First-principles data

Calculations on a sheet of Ca2PbBr6 [C2/m] (2 layers) with DFT-LDA yield an E_vac − E_CBM of 4.01 eV.